Computed values

With MGGAC, we obtain for La2FeMoCu2Al10 (C2, no. 5) (remark: doubtful) a magnetic moment per atom of 0.12 Bohr magnetons per atom.

With GGA-PBEsol, we obtain for N substituting for O (next to 1 H and 1 S) in H2CoSO5 (C2/c) (5% N) a total magnetic moment per cell of 13 μ_B and a largest local spin magnetic moment μ_spin of 2.583 μ_B.

Calculations on a neutral tantalum monovacancy (V_Ta) in Ta4WRu3 (I4/mmm, no. 139) (32-site supercell) with r²SCAN yield an average outward breathing displacement of the defect's nearest neighbours of -0.005 Å and a largest displacement of a host atom of 0.099 Å.

With r²SCAN, we obtain for La6NbO12 (R-3, no. 148) an average DOS within approximately ±0.4 eV of the Fermi level of 0.864 states/eV per atom.

With r²SCAN+rVV10, we obtain for a neutral tellurium-on-sulfur antisite defect (Te_S) (site 3 of 3) in ordered PdTe1.25S0.75 (P3m1, no. 156) (36-site supercell) an average DOS within approximately ±0.4 eV of the Fermi level of 0.435 states/eV per atom.

Calculations on a (001) slab of MnGeO3 (C2/c, no. 15) (10.3-Å-thick slab) with HISS (remark: not the ground state) yield a calculated band-gap energy of 3.24 eV.

With r²SCAN, we obtain for Sc2HfZr5N8 (I4/mmm) a density of 7.337 g/cm3, an average nearest-neighbor distance of 2.264 Å, a lattice parameter a of 6.445 Å, a lattice constant c of 9.116 Å, an average distance d_avg from Zr to the 6 nearest atoms of 2.287 Å and an average distance d_avg from Hf to the 6 nearest atoms of 2.240 Å.

Calculations on SnGe5Se12 (C2, no. 5) with GGA-PBEsol yield a ΔHf of -0.24 eV atom⁻¹.

Calculations on Rh3Pt4 (Fmmm) with GGA-PBEsol yield an average DOS within approximately ±0.4 eV of the Fermi level of 1.535 states/eV per atom.

Calculations on manganese substituting for tantalum (Mn_Ta) in C14 Laves phase TaCo2 (1 of 12 replaced) with r²SCAN+rVV10 yield an average DOS within approximately ±0.4 eV of the Fermi level of 1.159 states/eV per atom, a spin polarization near EF of -17.89 %, a total magnetic moment per cell of 40.53 μ_B and a largest local spin magnetic moment μ_spin of 3.637 μ_B.

Calculations on a neutral Ti vacancy (site 2 of 3) in NbTi5Si6 (Immm) (24-atom cell) with r²SCAN yield an average outward breathing displacement of the defect's nearest neighbours of -0.035 Å and a largest displacement of a host atom of 0.190 Å.

With HSE, we obtain for VPt5Ni6 (Immm) (remark: doubtful: it includes the strain energy of another functional's geometry) a ΔHf of -0.11 eV atom⁻¹.

Calculations on AuAg2In (P-3m1) with HSE yield an average DOS within approximately ±0.2 eV of the Fermi level of 0.241 states/eV per atom and a mean Fermi velocity ⟨vF⟩ of 12.40 10⁵ m/s.

With r²SCAN, we obtain for a neutral oxygen monovacancy (V_O) (site 2 of 5) in Fe2B2O5 (P-1, no. 2) (36-site supercell) an average DOS within approximately ±0.4 eV of the Fermi level of 0.125 states/eV per atom, a spin polarization near EF of -99.39 %, a total magnetic moment per cell of 32 μ_B and a largest local spin magnetic moment μ_spin of 3.745 μ_B.

With MACE-MPA-0 (machine-learned potential), we obtain for iridium substituting for platinum (Ir_Pt) in PtNiCu2Al6 (Cm, no. 8) (1 of 4 replaced) a substitution energy of 0.18 eV.

With HISS, we obtain for a (100) slab of Mg3Ru (I4/mmm, no. 139) (6.1-Å-thick slab) a calculated band-gap energy of 0.00 eV.

With r²SCAN+SOC, we obtain for lead substituting for tin (Pb_Sn) in paolovite (Pd2Sn) (1 of 8 replaced) (remark: doubtful: it includes the strain energy of another functional's geometry) a substitution energy of 0.89 eV.

Calculations on ruthenium substituting for indium (Ru_In) in hexagonal InGaO3 (P63/mmc, no. 194) (1 of 6 replaced) with r²SCAN (remark: doubtful: the cell isn't fully relaxed) yield a total magnetic moment per cell of 1.045 μ_B and a largest local spin magnetic moment μ_spin of 0.786 μ_B.

With GGA-PBEsol, we obtain for nitrogen substituting for carbon (N_C) (next to 3 Si and 1 Ti) in NbTi2Si2C5 (P3m1, no. 156) (1 of 15 replaced) a substitution energy of -1.50 eV.

Calculations on PtZn3 (I4/mmm, no. 139) with r²SCAN yield a ΔHf of -0.44 eV atom⁻¹.

Calculations on SrPb2SnO (P4/mmm) with r²SCAN yield a ΘD (elastic) of 213.6 K.

With HSE, we obtain for a neutral germanium-on-scandium antisite defect (Ge_Sc) in Sc2HfPd3Ge3 (Amm2, no. 38) (36-site supercell) an average DOS within approximately ±0.4 eV of the Fermi level of 0.370 states/eV per atom.

Calculations on NbW3S3Se5 (P3m1, no. 156) with r²SCAN+D3(BJ) yield a lattice parameter a of 3.290 Å and a lattice constant c of 25.41 Å.

Calculations on Mg4CdTe5 (R3m) with GGA-PBEsol yield a ΔHf of -0.73 eV atom⁻¹.

With HSE, we obtain for a (0001) slab of Ba3RhC3N3 (P63/m, no. 176) (5.7-Å-thick slab) a calculated lowest direct bandgap of 0.775 eV.

With r²SCAN, we obtain for lead substituting for gallium (Pb_Ga) (site 2 of 2) in ordered In0.5Ga0.5As (I-42m, no. 121) (25% Pb doping) a calculated ε(lowest unoccupied) − ε(highest occupied) of 0.000 eV.

With AM05, we obtain for BaAg2VS4 (I222, no. 23) (remark: doubtful: it includes the strain energy of another functional's geometry) a ΔHf of -0.89 eV atom⁻¹.

With DFT-LDA, we obtain for the (110) surface of RbUAuSe3 (Cmcm) (7.9 Å film) (remark: doubtful: it includes the strain energy of another functional's geometry) a surface energy σ of 0.62 J m⁻².

Calculations on lead substituting for indium (Pb_In) (site 4 of 5) in In5AlAs3Sb3 (Pm, no. 6) (1 of 10 replaced) with N12 yield a calculated ε(lowest unoccupied) − ε(highest occupied) of 0.000 eV.

With HSE, we obtain for a (010) slab of Ga2AlAsSe3 (Cm, no. 8) (7.7-Å-thick slab) (remark: doubtful: the cells may differ in a second way, such as a distortion that only some of them made, so their differences needn't come from the stated change) an electron affinity of 3.91 eV.

With HSE, we obtain for a neutral Se vacancy (next to 3 Ba, 2 Pb and 1 Sr) in Ba2SrPbSe4 (P2/m) (32-atom cell, from the pure elements) (remark: doubtful: it includes the strain energy of another functional's geometry) an E_form of 3.87 eV.

Calculations on a (010) slab of Cu2HgGeS3Se (Cm, no. 8) (11.7-Å-thick slab) with GGA-PBEsol yield an ionization energy of 5.52 eV.